| Compound | Case | Functional | Remark | ¹⁷O quadrupolar coupling constant C_Q [MHz] |
|---|---|---|---|---|
| glassy InGaZnO4 | O atom (bonded to 1 In, 1 Ga and 1 Zn; 3.19 Å from the defect) at interstitial H (charge -1; as H on metal; nearest metals Zn at 1.7 Å, Zn at 1.7 Å, Zn at 2.6 Å, Zn at 2.8 Å and Zn at 3.3 Å) | LAK on r2SCAN geometries | such values missed their lab check; a learned potential made the glass; usually not the lowest form at this charge; includes a lasting rearrangement of the glass | 4.15 |